diamond (carbon), N at an interstitial site, charge 0, spin 1/2, about C2v symmetry, nucleus: C with 4 C at 1.42 to 1.58 Å, 1.42 Å from the atom with the most spin, mean of 2 alike | DD-PBE0 on HSE06 geometries | isotropic ¹³C hyperfine coupling a: -24.2 MHz | axial ¹³C hyperfine coupling b (A∥ = a + 2b): -1.43 MHz | net spin on the atom (in its Voronoi cell): -0.001 electrons
4H-silicon carbide, C vacancy, 4H polytype, charge -1, spin 1/2, on the quasi-cubic site of C, about Cs symmetry, nucleus: C with 4 Si at 1.88 to 1.89 Å, 4.79 Å from the atom with the most spin, mean of 2 alike | HSE06 hybrid DFT | isotropic ¹³C hyperfine coupling a: 7.00 MHz | axial ¹³C hyperfine coupling b (A∥ = a + 2b): 1.17 MHz | net spin on the atom (in its Voronoi cell): 0.012 electrons | net s spin on the atom (in its PAW sphere): 0.001 electrons | net p spin on the atom (in its PAW sphere): 0.006 electrons